Calculated properties

F-43m phase of GaP with Te-for-P substitution at 6.25% of the P positions (doping level 1.5×10²¹ cm⁻³), periodic charge-neutral doping, pristine r2SCAN lattice constants, SOC not included / TASK on r2SCAN geometries (remark: the same calculation in HSE06 missed its lab check; the sampled k-points may miss some valleys) / Drude effective mass of the pure host with as many conduction electrons on a homogeneous positive background: 0.395 m_0 / unscreened free-carrier plasma energy of the undoped crystal with as many electrons and a uniform neutralising background: 2.32 eV
amorphous Al2O3 with 7.2 OH groups/nm², N atom (in C10H31N5Ta; bonded to H, 2 C and Ta; donating an H bond to O) of reacted Ta(NMe2)5 (turned into C10H31N5Ta (with H from the slab, on O)), surface concentration Γ = 0.45 nm⁻² / r2SCAN ΔSCF on r2SCAN+rVV10 geometries (remark: not checked against measurements; one small patch, and a learned potential made the glass; the surface is metastable, as it has a lower form; other products may be lower) / shift of the N 1s binding energy relative to N bonded to 2 C and Ta in gaseous Ta(NMe2)5, mean over 5 alike atoms: 1.64 eV / initial-state part of the N 1s shift relative to N bonded to 2 C and Ta in gaseous Ta(NMe2)5, a mean over 5 such atoms: 1.77 eV / final-state (screening) part of the N 1s shift relative to N bonded to 2 C and Ta in gaseous Ta(NMe2)5, a mean over 5 such atoms: -0.13 eV
bare monoclinic ZrO2(-111), surface O atom (bonded to 3 Zr, and to Zr of the adsorbate; 0.4 Å below the adsorbate-free surface's top heavy atom) beside intact adsorbed Zr(NEtMe)4, coverage 0.75 per nm² / r2SCAN+rVV10 / distance from O to its nearest bonded Zr neighbour: 2.19 Å / largest bonded O–Zr distance: 2.35 Å / length of the O-Zr bond to the adsorbed species: 2.42 Å
amorphous InGaZnO4 with 6.9 OH/nm², band of the rock of CH2 bonded to C and N (mixed with the rock of CH3 bonded to C; the lower in wavenumber of 2 such; 2 modes per cell) at the reacting site before the step O-SiH2(NEt2)* + H2O → O-SiH2(OH)* + HNEt2 (earlier: SiH2(NEt2)2 binds at O-H and loses NEt2 as HNEt2), 1.2 nm² surface cell / DFT-PBEsol (remark: such values missed their lab check in r2SCAN+rVV10; one small patch, and a learned potential made the glass) / harmonic band position averaged over modes with intensities as weights: 766 cm⁻¹